- Zn₂Cd₃Se₂Te₃ in Imm2: PBEsol+D3(BJ) calculated smallest direct gap 0.449 eV
- ZrKF₅ in Immm, (001) surface, 9.1 Å film: LDA calculated smallest direct gap 5.894 eV
- Zn₅SSe₂Te₂ in Cm, (010) surface, 6.1 Å film: HSE06 calculated smallest direct gap 2.830 eV
- Nb₃SBr₇ in P3m1: HSE06+D3(BJ) calculated smallest direct gap 1.636 eV
- As₅P in Aem2, sheet, 2 layers: HSEsol calculated smallest direct gap 0.708 eV
- In2Al2PSb3 in Cm, (010) surface, 8.7 Å film: HSEsol calculated smallest direct gap 1.797 eV
- Ga₃NPSb in Cm, (010) surface, 3.7 Å film: HSE06 calculated smallest direct gap 2.648 eV
- Zn₃CdMgTe₅, (010) film, about 9 Å thick (on the ordered crystal's own axes), with Se for the outermost Te: optPBE-vdW calculated smallest direct gap 1.579 eV